Computed values

Task: estimate the HSE06 hybrid DFT result for Li2CrMoS4 (P2/c).
Answer: calculated least direct gap 2.02 eV

Task: estimate the HSE06 hybrid DFT result for SrAg2SiTe4 (I222, #23).
Answer: calculated least direct gap 0.12 eV